DFT results

We ran HSE06 hybrid DFT on the neutral H interstitial (Hᵢ) in cubic Co6 Nb1 Ti1 (#225) (relative to the pure elements, supercell of 32 atoms) (remark: doubtful: it includes the strain energy of another functional's geometry) and found that its ΔE_f is -0.3 eV.
We ran TM on a neutral missing O atom (v_O) in trigonal Co1 O6 Ru1 Sr1 (#149) (relative to the pure elements, supercell of 27 atoms) (remark: doubtful: it includes the strain energy of another functional's geometry) and found that its ΔE_f is 2.1 eV.
We ran r2SCAN meta-GGA on neutral antisite As on the Ga sublattice (As_Ga) (site 4 of 4) in monoclinic As1 Ga4 In1 Sb4 (#8) (relative to the pure elements, supercell of 30 atoms) (remark: doubtful) and found that its ΔE_f is 1.5 eV.
We ran r²SCAN+rVV10 on a neutral missing Cd atom (v_Cd) (next to 4 Te) in monoclinic Cd3 Hg3 S2 Te4 (#6) (relative to the pure elements, supercell of 24 atoms) (remark: doubtful) and found that its ΔE_f is 2.1 eV.
We ran DFT-LDA on neutral antisite Ag on the K sublattice (Ag_K) in monoclinic Ag1 Cs1 K1 Sb1 (#11) (relative to the pure elements, supercell of 32 atoms) (remark: doubtful: it includes the strain energy of another functional's geometry) and found that its ΔE_f is 1.7 eV.
When a neutral Sr-on-In antisite (site 1 of 3) in Sr2Ag3In4Sn (P-4m2) (30-atom cell, from the pure elements) is calculated with PET-MAD-S 1.6 (machine-learned potential), the ΔE_f is 0.5 eV.
When neutral antisite Fe on the Ni sublattice (Fe_Ni) (site 5 of 5) in monoclinic Fe3 Ni8 Pt1 (#10) (relative to the pure elements, supercell of 24 atoms) is calculated with HSE06 hybrid DFT (remark: doubtful: it includes the strain energy of another functional's geometry), the ΔE_f is 0.3 eV.
We ran DFT (PBEsol) on a neutral Ni-on-Se antisite (next to 4 Co) in Co5NiSe8 (I-4m2) (28-atom cell, from the pure elements) and found that its ΔE_f is 3.4 eV.